Computed values

compound; system; functional; remark; lower limit of log10 of the uptake rate on Ru(0001) over that on crystalline HfO2 (150 °C); lower limit of log10 of the uptake rate on Ru(0001) over that on crystalline HfO2 (250 °C); lower limit of log10 of the uptake rate on Ru(0001) over that on crystalline HfO2 (350 °C); upper limit of log10 of the uptake rate on Ru(0001) over that on crystalline HfO2 (150 °C); upper limit of log10 of the uptake rate on Ru(0001) over that on crystalline HfO2 (250 °C); upper limit of log10 of the uptake rate on Ru(0001) over that on crystalline HfO2 (350 °C)
bare Ru(0001) versus hydroxylated monoclinic HfO2(-111), with 2.3 terminal OH and 2.3 bridging OH per nm²; initial uptake of RuO4 with no inhibitor, P_prec = 10 Pa; transition-state theory on rev-vdW-DF2//r²SCAN+rVV10 (no better than guessing on published processes); "this method missed its lab check on sticking probabilities; first steps on ideal surfaces, not a film's selectivity; the limits are for a further step that takes 1 s or no time; this approach missed its lab check on selectivity; uptake on Ru(0001) may be too high; uptake on crystalline HfO2 may be too low"; 5.1; 5.0; 5.0; 11.0; 12.3; 13.2